First-principles data

With rev-vdW-DF2, we obtain for the reaction Si2H6* + Br* → SiH3SiH2* + HBr* on Si-terminated tetragonal WSi2(112) (remark: this method missed its lab check; a lower path, on which other bonds change too, may exist) an energy barrier measured from the isolated adsorbed reactants of 1.24 eV.
Calculations on a surface Si atom (bonded to 3 O, and to Cl of the adsorbate; 1.5 Å below the adsorbate-free surface's top heavy atom) beside reacted ZrCl4 (split into Cl3Zr (on O) and Cl (on Si)) on dried a-SiO2 slab with a free OH coverage of 1.4 nm⁻² and strained Si exposed at the surface (areal coverage of 0.69 per square nanometer) with r²SCAN+rVV10 (remark: one small patch, and a learned potential made the glass; the surface is metastable, as it has a lower form; other products may be lower) yield a Si-O bond length (min) of 1.61 Å, a maximum bond distance r_max(Si–O) of 1.63 Å and a d(Si–Cl_ads) of 2.03 Å.
With TASK on r²SCAN+rVV10 geometries, we obtain for rhenium-doped 2H-MoS2 (P63/mmc) at a doping concentration of 2.3×10²¹ cm⁻³ (12.5% of Mo sites) (bulk layered material, ordered neutral dopants, lattice constants fixed at pristine r2SCAN+rVV10 values, SOC neglected) (remark: the same calculation in HSE06 missed its lab check; the band edge that is followed isn't the host's outermost in this method) a calculated band-gap change ΔEg for jellium electron doping of the pure host to the same carrier concentration of -0.019 eV.
With ωB97M-V//ωB97X-D3(BJ), we obtain for the electron-induced heterolytic cleavage PCl2Br → PCl2⁺ + Br⁻ in the gas phase (remark: not checked against measurements) a thermochemical onset at 0 K of 7.84 eV.
Calculations on the reaction cyclo[CH(O)CH2CH2CHCHCH]* → chd* + O* on Mo(110) (chd: 1,3-cyclohexadiene) with rev-vdW-DF2 (remark: not checked against measurements) yield a surface reaction energy ΔE, each adsorbate in its own cell of -1.32 eV.
With r²SCAN+rVV10, we obtain for the reaction MoF6 → MoF5* + F* (dissociative adsorption) on bare α-Al2O3(0001) (1.37 nm² cell) (remark: not checked against measurements) a best-site reaction energy, separated reactants to product (best of the sites found) of -3.82 eV.
Calculations on Re on Hf's site in monoclinic HfO2 (space group P21/c) (net spin 1 μB at charge +2 and 2 μB at charge +1) with HSE06 (remark: the host also self-traps holes; such energies were too low in their lab check) yield a classical (Franck-Condon) emission energy for radiative hole capture at charge +1 of 0.90 eV and a vertical optical ionization energy, hole to the valence band, initial charge state +2 of 2.86 eV.
Calculations on the process e⁻ + SeH(NCO) → SeH + NCO⁻ (dissociative attachment, gas phase) with B2GP-PLYP-D3(BJ)//ωB97X-D3(BJ) (remark: not checked against measurements) yield a thermochemical onset at 0 K of -1.05 eV.
With r2SCAN, we obtain for an O atom (bonded to 3 In and 1 Zn; 2.91 Å from the defect) at an O vacancy holding one H (charge +1; as H on metal; the missing O was bonded to 1 In and 2 Ga; nearest metals Ga at 2.1 Å, Ga at 2.4 Å, In at 2.7 Å, Zn at 3.2 Å and Zn at 3.2 Å) in amorphous In-Ga-Zn oxide (In:Ga:Zn = 2:1:2) (remark: not checked against measurements; a learned potential made the glass; without the cell's charged background, about 0.2 eV higher per unit of positive charge; with the core hole its sign may differ) a ΔEB(O 1s, initial state) with respect to the pristine-film O average of -0.01 eV and an initial-state O 1s core-level shift (CLS) from the same atom's binding energy in the pristine structure of 0.31 eV.
Calculations on CF2O(ads) → CF2(ads) + O(ads) on the W(110) surface with optB88-vdW//rev-vdW-DF2 (remark: the same calculation in rev-vdW-DF2 missed its lab check) yield a forward activation barrier from the adsorbed reactant of 0.03 eV and a transition-state energy referenced to the vapour-phase reactant of -1.32 eV.
With optB88-vdW//rev-vdW-DF2, we obtain for the reaction SiHCl3* → SiCl3* + H* on Si-terminated tetragonal MoSi2(112) precovered with 16.9 F per nm² (1.24 nm² cell) (remark: the same calculation in rev-vdW-DF2 missed its lab check on clean surfaces' barriers; the surface itself rearranges; the layer rearranges into a higher form than its reference, and a lower one may exist; may include a further rebuilding of the surface; further bonds break past the saddle) a forward activation barrier from the adsorbed reactant of 3.34 eV, an activation energy of the reverse reaction from the separately adsorbed products of 2.17 eV, a transition-state energy referenced to the vapour-phase reactant of 2.80 eV and a ΔETS relative to the clean surface (gas-phase reference for both) of 2.76 eV.
With transition-state theory on rev-vdW-DF2//r²SCAN+rVV10, we obtain for the reaction Ru(dmbd)(CO)3 → Ru(dmbd)(CO)2* + CO* (Ru(dmbd)(CO)3 = tricarbonyl(2,3-dimethylbutadiene)ruthenium) at a full inhibitor layer of (dimethylamino)trimethylsilane (bound by SiMe3(NMe2) → SiC5H14N* + ½ H2; 1.9 per nm²) on bare Ru(0001) surface (1.57 nm² periodic slab, gas held at 10 Pa) (remark: not checked against measurements; from a constrained structure, not a true saddle; the inhibitors move aside, over an unknown barrier; the rate leaves out the wait in a deeper state, so may be far too fast; the top may be a constrained point on the way into the layer; with estimated vibrations) a common logarithm of the forward reaction rate coefficient (per second, from the adsorbed state) at 250 °C of -2.1.
With LAK on r²SCAN geometries, we obtain for an H on metal at interstitial H (charge -1) in amorphous In-Ga-Zn oxide (In:Ga:Zn = 1:4:1) (remark: such values missed their lab check, which had only other elements; a learned potential made the glass; some sites include a lasting rearrangement of the glass; most sites probably have a lower form) a ²H nuclear quadrupole coupling constant C_Q (mean absolute value, 8 sites) of 0.080 MHz, a minimum magnitude of the ²H quadrupolar coupling constant C_Q over 8 sites of 0.050 MHz, an unsigned quadrupolar coupling C_Q of the ²H nucleus, greatest value among 8 sites of 0.107 MHz and a 1σ spread in the magnitude of C_Q(²H) across 8 sites of 0.018 MHz.
Calculations on a Ru interstitial defect in 3C-SiC with r2SCAN yield a Bader charge of the Ru atom in charge state +2 of -0.24 e and a Bader charge of the Ru atom in charge state +1 of -0.28 e.
With RPBE on r²SCAN geometries, we obtain for Cu migration by the vacancy mechanism in RuAl (space group Pm-3m) (on Al's site, paired with a vacancy of Al) (remark: the same calculation in r2SCAN missed its lab check; a structure wasn't relaxed in its final electronic state; an upper bound; the vacancy wasn't relaxed in its final electronic state) an extrinsic diffusion activation energy (fixed vacancy concentration) of 2.80 eV.
Calculations on the reaction Si-H + NH3 → Si-NH2 + H2 of one molecule with one Si-H bond in amorphous hydrogenated silicon nitride (SiN:H) with 20 atomic percent hydrogen (simulation cell Si44N62H26) (at one bond of length 1.48 Å chosen for a low saddle-point energy, nearest-neighbour distances of the attacked Si 1.48 Å (H) and 1.78, 1.81, 1.82 Å (N), leaving H coordinated to 1 Si) with r²SCAN on r²SCAN+rVV10 geometries (remark: the same calculation in r2SCAN+rVV10 missed its lab check on reaction energies; the glass is a bond-switching model) yield a ΔE_rxn (vs. free molecule + empty glass, by-product removed to the gas phase, negative = favourable) of -0.76 eV.
With DD-r²SCAN, we obtain for a Zr vacancy defect in monoclinic ZrO2 (lowest-energy configuration for each charge state) (remark: not checked against measurements) a defect relaxation volume in charge state -4 at EF = E_VBM of 10.1 Å3, a ΔV_rel (q = -4, EF = EC) of 8.9 Å3, a sensitivity of the defect formation energy to biaxial tensile strain in the (001) plane, charge state -4, electron chemical potential at the VBM of -291 meV/% and a ∂E_form/∂ε for [100] uniaxial loading with free lateral relaxation, tensile strain positive, charge -4, Fermi energy at the VBM of -192 meV/%.
Calculations on the aqueous cleavage of the B-N bond of B(OH)2-NHSiH3 (a cluster model of SiBN) by acid hydrolysis with H3O⁺ (3 further explicit waters, etchant at 1 mol/L, associative path) with ωB97M-V/SMD//B3LYP-D4 (remark: this method missed its lab check) yield a ΔGRC relative to isolated reactants (T = 25 °C) of 32.7 kJ/mol, a ΔG of TS1 for B-O bond formation at 25 °C with respect to the separate reactants of 48.4 kJ/mol, a relative Gibbs energy of intermediate 1 (adduct, 25 °C, separated reactants = 0) of 21.3 kJ/mol, a G_rel of intermediate 2 (adduct, 25 °C, reference: reactants at infinite separation) of 33.4 kJ/mol, a G_rel of the 3rd TS (B-N bond-breaking step, T = 25 °C, zero at isolated reactants) of 41.1 kJ/mol and a Gibbs energy ΔG of the post-reactive complex relative to the reactants at infinite separation (25 °C) of -19.1 kJ/mol.
Calculations on ZnO (space group P63mc) doped with 2.6×10²¹ cm⁻³ I (6.25% of the O sublattice) (periodic charge-neutral doping, pristine r2SCAN lattice constants, SOC not included) with LAK on r²SCAN geometries (remark: the same calculation in HSE06 missed its lab check; the Fermi level is uncertain) yield a Fermi level relative to the valence band maximum of 2.924 eV and an optical band gap widening of 1.687 eV.
With ωB97X-D3(BJ), we obtain for the exit-channel complex of the gas-phase AlH(CH3)2 + Si2H6 → AlH2(CH3) + CH3SiH2SiH3 ligand exchange (S = 0) a Si–C distance (bond formed in the reaction) of 1.86 Å and a silicon-carbon bond order from Mayer analysis for the bond that the reaction forms of 1.15.
With rev-vdW-DF2, we obtain for the reaction RhO(cod)* → RhO* + cod* on Rh(211) (cod: 1,5-cyclooctadiene) (remark: this method puts whole depositions too far uphill) a surface reaction energy ΔE, each adsorbate in its own cell of -0.38 eV.
With ωB97M-V/C-PCM//B3LYP-D4 with no outer waters, we obtain for the binding of the C2H2N3⁻ anion to [Ni(H2O)6]²⁺ yielding [Ni(C2H2N3)(H2O)5]⁺ + H2O in water (ligand, in any protonation state: 1,2,4-triazole) (remark: the same calculation in ωB97M-V/SMD missed its lab check) a log10 of the stability constant at 25 °C of 13.8.
With PBE0-D3(BJ)/SMD//B3LYP-D4, we obtain for the oxidative attack of H2SO5 on the Si–Ge bond of the Si(GeH3)(OH)2–GeH3 cluster model of SiGe in water (3 extra explicit H2O, preassociated etchant at 1 mol/L, concerted oxidation) (remark: this method missed its lab check) a ΔGRC relative to isolated reactants (T = 25 °C) of 3.3 kJ/mol and a Gibbs energy ΔG of the post-reactive complex relative to the reactants at infinite separation (25 °C) of -459.7 kJ/mol.
With r²SCAN-D4//PBE0-D3(BJ), we obtain for the gas-phase reaction Li(OtBu) → Li(OH) + Me2C=CH2 (remark: not checked against measurements) a reaction enthalpy change, ΔH_rxn (298 K) of 69.3 kJ/mol.
With harmonic transition-state theory on r²SCAN+rVV10//rev-vdW-DF2, we obtain for the surface reaction Al(C2H5)3Cl(ads) + TiCl3(ads) → Al(C2H5)2Cl(ads) + Ti(C2H5)Cl3(ads) on Al-terminated Al3Ti(110) (remark: the same calculation in rev-vdW-DF2 missed its lab check on barriers) a log₁₀(k_−1/s⁻¹), reverse step, per site with θ = 1 for each reacting adsorbate, T = 300 °C of 3.5.
Calculations on an In atom (neighbours O at 2.05, 2.22, 2.33, 2.44 and 2.63 Å; H at 1.70 Å; nearest metal Zn at 3.05 Å; 1.7 Å from the defect) at interstitial H (charge -1; as H on metal; nearest metals In at 1.7 Å, Ga at 1.9 Å, Zn at 2.9 Å, Ga at 3.0 Å and Ga at 3.2 Å) in amorphous phase of In-Ga-Zn-O with 3:1:2 cation stoichiometry with r2SCAN (remark: not checked against measurements; a learned potential made the glass; usually not the lowest form at this charge; without the cell's charged background, about 0.2 eV higher per unit of positive charge; with the core hole its sign may differ) yield a ΔEB(In 1s, initial state) with respect to the pristine-film In average of 0.45 eV and an initial-state In 1s core-level shift (CLS) from the same atom's binding energy in the pristine structure of -0.33 eV.
Calculations on *SiCl2F2 → *SiClF2 + *Cl on Mo3Si(110) (Si-terminated) with r²SCAN+rVV10//rev-vdW-DF2 (remark: not checked against measurements) yield a surface reaction energy ΔE, each adsorbate in its own cell of -0.89 eV.
With HSE06, we obtain for an O atom (bonded to 3 Hf at 2.04 to 2.15 Å; 1.3 Å into the amorphous Hf0.5Zr0.5O2 from the SiO2/Hf0.5Zr0.5O2 interface nearest the channel's lower face) in a stack of Hf0.5Zr0.5O2-on-SiO2 dielectric stack on the (001) surface of silicon (remark: one small model of the interface) a q_IAO(O) in the ground state of -0.80 e.
Calculations on the γ-line for a rigid shift of 1/3[11-20] on the (0001) plane of TaSi2 (space group P6222) (glide plane in the 2.19 Å interlayer gap) with r2SCAN (remark: not checked against measurements) yield an unstable stacking fault energy γ_usf with relaxation only normal to the slip plane of 2248 mJ/m², a normalised shear displacement at the peak of the γ-line, out-of-plane relaxation only of 0.25 and a theoretical shear strength from the maximum slope of the γ-surface slip path, with relaxation only perpendicular to the slip plane of 27.13 GPa.
With PBE0-D3(BJ), we obtain for gaseous IrHBr2 a molecular dipole moment of 0.23 D, an ε_HOMO of -7.40 eV, a calculated frontier orbital energy gap of 2.80 eV, a zero-point vibrational energy (ZPVE) of 22.0 kJ/mol, a standard absolute molar entropy, 298 K of 340 J/(mol K) and a calculated harmonic wavenumber of the strongest IR absorption band of 307 1/cm.
Calculations on an O atom (bonded to 3 In and 1 Zn; to 2 In and 1 Zn without the defect; 2.98 Å from the defect) at interstitial H (charge +1; as a hydroxyl; nearest metals In at 2.6 Å, In at 2.6 Å, In at 2.7 Å, In at 2.8 Å and In at 2.8 Å) in a-InZnO (In:Zn = 1:1) with LAK on r²SCAN geometries (remark: such values missed their lab check; a learned potential made the glass; includes a lasting rearrangement of the glass) yield a C_Q (e²qQ/h) of ¹⁷O of 1.71 MHz.
With DD-r²SCAN, we obtain for a N antisite on the Al site in 2H-AlN (total spin moment of 2 μB in the -2 charge state and 1 μB in the -3 charge state, with a metastable structure in the -3 charge state) (remark: such values missed their lab check) a PL band width W(0 K) for hole capture by the -3 state of 0.62 eV.